Calculated properties

Q: What does r²SCAN+rVV10 give for RbAg2AsSe4 [I222]?
A: The electrons per atom (filled shells, As 4p) is 2.9, the electrons per atom (filled shells, Se 4p) is 4.6 and the band centre from the valence band top (filled shells, Se 4p) is -3.25 eV.

Q: What does r²SCAN+rVV10 give for K2CaCu2Br6 [C2/m]?
A: The energy above hull is 68 meV/atom, the cohesive energy is 3.35 eV/atom and the density is 3.60 g/cm³.

Task: estimate the r²SCAN result for NaNdP4O12 [P21/c] (remark: 4f levels left out).
Answer: gap slope with pressure 83.1 meV/GPa, calculated gap slope with log volume -4.16 eV, calculated least direct gap slope with log volume -4.18 eV and hydrostatic bulk modulus 50.0 GPa

Q: What does r²SCAN+rVV10 give for Cs2Ni3Te4 [Fmmm]?
A: The mean Bader charge (Cs) is 0.75 e, the mean Bader charge (Ni) is 0.06 e and the mean Bader charge (Te) is -0.42 e.